alpha-quartz silicon dioxide (space group #154), Mg substitutional on Si next to a missing O atom (Mg_Si–v_O), spin-polarized, total moment 0 μB at charge state 0 and 1 μB at charge state -1, not the lowest-energy structure but a metastable one at charge state 0
functional: r²SCAN
remark: it has rearranged away from the named sites; the carrier changes its orbital on the way; one vibration describes it poorly; such barriers missed their lab check, and real ones can be far lower
Marcus capture barrier (electron capture at charge 0): 0.07 eV
classical capture barrier from the configuration-coordinate curves (hole capture at charge -1): 0.46 eV
Marcus capture barrier (hole capture at charge -1): 0.06 eV

4H-silicon carbide, Sc substitutional on Si next to interstitial C (Sc_Si–C_i), Si(k) site, total magnetization 0 μ_B (q = +1) and 1 μ_B (q = 0)
functional: HISS
remark: a lower electronic state was found; such barriers missed their lab check, and real ones can be far lower
Marcus capture barrier (electron capture at charge +1): 0.34 eV
classical capture barrier from the configuration-coordinate curves (hole capture at charge 0): 0.37 eV
Marcus capture barrier (hole capture at charge 0): 0.30 eV